silicon ditelluride, Sn-on-Si substitution in a sheet, substitution level 1/8
functional: TM
ionization potential: 5.26 eV

Hf2Sn3S9Se (Cm), sheet, 1 layer
functional: TASK
ionization potential: 6.75 eV

lithium zinc germanate(110) (Pmn2₁), d_slab = 8.2 Å
functional: r²SCAN+rVV10
ionization potential: 6.30 eV

CoI₂O₆(100) (P2₁), d_slab = 10.8 Å
functional: HSE12
ionization potential: 7.43 eV

CaBe2P2 (P-3m1), (10-11) surface, 8.7 Å film
functional: DFT (LDA)
ionization potential: 4.09 eV

Ag₂GaInSe₂Te₂(100) (C2), d_slab = 6.2 Å
functional: DFT-r2SCAN
remark: doubtful: the cells may differ in a second way, such as a distortion that only some of them made, so their differences needn't come from the stated change
ionization potential: 5.51 eV

HgP₂(100) (Pna2₁), d_slab = 4.9 Å
functional: GAM
ionization potential: 4.77 eV

IrAsTe, (010) film, about 12 Å thick, with Se for the outermost Te
functional: DFT-PBEsol
ionization potential: 5.36 eV

Cu2HgGeSe2Te2 (Fmm2), (110) surface, 8.9 Å film
functional: DFT-PBEsol
ionization potential: 4.77 eV

GePdSe₄ (P2/m), freestanding sheet, 1L
functional: vdW-DF-cx
ionization potential: 5.66 eV

Al₂GaPSb₂(010) (Cm), d_slab = 10.5 Å
functional: DFT-r2SCAN
ionization potential: 5.21 eV

Si (P21/m), (100) surface, 14.2 Å film, hydrogen-capped
functional: HISS
ionization potential: 5.61 eV

ClCsF₂(010) (C2/m), d_slab = 12.1 Å
functional: DFT-PBEsol
ionization potential: 6.05 eV

Cs₂PdTe₂(100) (Immm), d_slab = 8.1 Å
functional: HISS
ionization potential: 2.85 eV

Ga₂O₇Si₂(010) (P2₁/c), d_slab = 4.7 Å
functional: DFT-HSE06
ionization potential: 8.58 eV

Cu2MoCl6, sheet
functional: DFT-HSE06
ionization potential: 6.85 eV

Ga₂In₂STe₃(11-20) (R3m), d_slab = 4.1 Å
functional: AM05
ionization potential: 5.04 eV

Ag₂Cr₂MnS₆(010) (C2/m), d_slab = 10.2 Å
functional: DFT-HSE06
ionization potential: 5.79 eV

Al₂SrTe₄(100) (I422), d_slab = 12.3 Å
functional: DFT-HSE06
ionization potential: 6.08 eV

AlBiS₂(11-20) (R-3m), d_slab = 7.0 Å
functional: DFT-HSE06
ionization potential: 4.85 eV

CdNaO₂Rb, slab model of the (001) surface, around 7 Å in thickness, indices relative to the ordered structure's axes, outermost Rb exchanged for K
functional: DFT-HSE06
ionization potential: 4.65 eV

IrO₅Ti₂(001) (C2/m), d_slab = 9.7 Å
functional: DFT-HSE06
ionization potential: 4.69 eV

ScTe₄, slab model of the (100) surface, film thickness ~13 Å
functional: DFT-r2SCAN
ionization potential: 5.33 eV

BiLaO₂Se(010) (P2₁/m), d_slab = 4.1 Å
functional: DFT-HSE06
ionization potential: 5.18 eV

RbVBr3 (P63/mmc), (10-10) surface, 19.0 Å film
functional: DFT-PBEsol
ionization potential: 2.62 eV

IrPTe(010) (Pca2₁), d_slab = 18.2 Å
functional: DFT-HSE06
ionization potential: 5.35 eV

NaMn3O6 (C2/m), (010) surface, 4.2 Å film
functional: DFT-r2SCAN
ionization potential: 5.63 eV

AgAuK₂S₂(010) (C2/m), d_slab = 9.5 Å
functional: HISS
ionization potential: 5.33 eV

AgCu₂PSe₄(100) (I-42m), d_slab = 8.6 Å
functional: DFT-HSE06
ionization potential: 5.84 eV

BaOsFeO6 (P312), (11-20) surface, 7.6 Å film
functional: DFT-r2SCAN
ionization potential: 5.39 eV

BeHg₄Te₅(010) (Cm), d_slab = 4.5 Å
functional: r²SCAN+D4
ionization potential: 5.30 eV

strontium disulfide(010) (C2/c), d_slab = 9.0 Å
functional: DFT-r2SCAN
ionization potential: 4.64 eV